Compound & Symmetry & System & Theory & Remark & Result \\
\hline
NiPdGe2 & Pmn21 & - & AM05 & - & density of electronic states g(E) within roughly 0.2 eV on either side of the Fermi level 0.282 states/eV per atom \\
dhcp Al & - & - & PBE+D3 & - & density of electronic states g(E) within roughly 0.2 eV on either side of the Fermi level 0.399 states/eV per atom; mean magnitude of the group velocity on the Fermi surface 12.99 10⁵ m/s \\
Ti$_{2}$Mo$_{5}$ & C2/m, no. 12 & (100) slab, film 9.8 angstroms in thickness & r2SCAN & - & density of electronic states g(E) within roughly 0.2 eV on either side of the Fermi level 0.866 states/eV per atom \\
ordered Hf$_{0.5}$Zr$_{0.5}$N & P4/mmm, no. 123 & (110) slab, film 11.3 angstroms in thickness & PBE & - & density of electronic states g(E) within roughly 0.2 eV on either side of the Fermi level 0.317 states/eV per atom \\
RuCuAl$_{4}$ & P4/nmm, no. 129 & (100) slab, film 6.2 angstroms in thickness & WC & - & density of electronic states g(E) within roughly 0.2 eV on either side of the Fermi level 0.497 states/eV per atom \\
AuGa & - & (001) thin film, t ≈ 9 Å, outermost Ga atoms replaced with In & rev-vdW-DF2 & doubtful & density of electronic states g(E) within roughly 0.2 eV on either side of the Fermi level 0.382 states/eV per atom \\
NiCu$_{3}$ & C2/m, no. 12 & (010) slab, film 6.3 angstroms in thickness & PBEsol & doubtful & density of electronic states g(E) within roughly 0.2 eV on either side of the Fermi level 0.554 states/eV per atom \\
InGaP2 & R-3m & (11-20) surface, 5.7 Å film & LDA & - & density of electronic states g(E) within roughly 0.2 eV on either side of the Fermi level 0.818 states/eV per atom \\